{"formula": "Ge3SiO8", "sg": "C2/m", "case": "bismuth at the germanium position (site 2 of 2), 16.7% Bi doping", "xc": "PBEsol", "remark": "doubtful", "total spin moment ms of the cell [μ_B]": 0.485, "largest local spin magnetic moment μ_spin [μ_B]": 0.120}
{"formula": "Li2Si2O5", "sg": "P2", "case": "boron at the silicon position, site fraction 1/8", "xc": "PBE", "total spin moment ms of the cell [μ_B]": 1, "largest local spin magnetic moment μ_spin [μ_B]": 0.464}